First-principles data

With PBEsol+DMFT, we obtain for orthorhombic Co4CP (Fddd) a calculated E_gap of 0.0 eV.